Simulation summary

| Compound | Case | Functional | Remark | ¹⁷O quadrupole coupling constant (C_Q) [MHz] |
|---|---|---|---|---|
| amorphous InGaZnO<sub>4</sub> with a low mass density of 4.75 g cm⁻³ | O atom (bonded to 1 In, 1 Ga and 2 Zn at 1.84 to 2.25 Å), pristine, quenched model 6 | HSE06 on r2SCAN geometries | such values missed their lab check; a learned potential made the glass | -2.82 |